When monoclinic strontium nickel uranium oxide Sr$_2$NiUO$_6$ in P2$_1$/c is calculated with r2SCAN+U, the shear modulus is 53 GPa and the Young's modulus is 140 GPa. When MgHgGe2P4 in I-4 is calculated with HSE06, the theoretical band gap is 1.77 eV. When tetragonal AgInSiS$_4$ in I$\bar{4}$ is calculated with HSE06, the complexity factor of the electrons in HSE06 is 1, the electron mass in HSE06, in the lightest direction is 0.27 mₑ, the electron mass in HSE06, in the heaviest direction is 0.39 mₑ, the least vertical distance from the electrons' band to the next, near its edge, in HSE06 is 1.47 eV, the assured complexity factor of the electrons in HSE06 is 1 and the assured density-of-states mass of the electrons in HSE06 is 0.29 mₑ. When orthorhombic Mg$_2$PN$_3$ in Cmc2$_1$ is calculated with r2SCAN with independent particles and HSE06's gap, where absorption reaches 1 per μm (remark: by direct transitions alone, 0.90 eV above the indirect gap), the photon energy at which absorption reaches 1 per μm is 5.99 eV. When chalcopyrite silver thiogallate in I$\bar{4}$2d is calculated with r²SCAN, the lattice thermal conductivity in its best direction at 300 K by the Boltzmann equation in r2SCAN is 1.07 W/(m K). We ran r²SCAN on trigonal ordered Hf$_{0.375}$Zr$_{0.625}$N in P$\bar{3}$m1 and found that its bulk modulus is 261 GPa. We ran r²SCAN on hexagonal Hf$_2$Mn$_3$Ir intermetallic in P6$_3$/mmc and found that its bulk modulus is 130 GPa. We ran r²SCAN on orthorhombic strontium copper germanide Sr$_3$Cu$_2$Ge$_3$ in Cmcm and found that its phonon-limited resistivity at 300 K along the best direction is 42.15 μΩ cm.